Simulation summary

Calculations on rhombohedral K₄HgP₂(11-20) surface (R-3m, #166) (slab thickness = 14.0 Å) with GGA-PBEsol yield an ionization energy of 2.81 eV.